Hg₂Zn₃CdSe₆ (P1, triclinic); DFT-PBEsol (remark: doubtful: the gap is so narrow that the bands may be inverted); mean electron effective mass 0.03 m_e
LiMgTlO₃ (Imm2, orthorhombic); DFT-PBEsol; mean electron effective mass 0.23 m_e
MgZn₄Te₅ (I-4m2, tetragonal); DFT-r2SCAN; mean electron effective mass 0.13 m_e
Sr4BaTe5 (I4/mmm); r2SCAN+rVV10; mean electron effective mass 0.37 m_e